Computed values

compound  system  functional  remark  harmonic wavenumber (intensity-weighted mean) [cm-1]  harmonic wavenumber with D in place of H [cm-1]
α-cristobalite SiO2(101) with 4.9 single silanols per nm²  band of the Si-O stretch of OH bonded to Ru and Si (mixed with the C-C stretch of CH2 bonded to two C; 2 modes per cell) at the reacting site after the step Ru(chd)(CO)3 → Ru(chd)(CO)2* + CO (chd = 1,3-cyclohexadiene), 1.6 nm² cell  r2SCAN+rVV10  such values missed their lab check in r2SCAN+rVV10; the product may have lower forms  886  840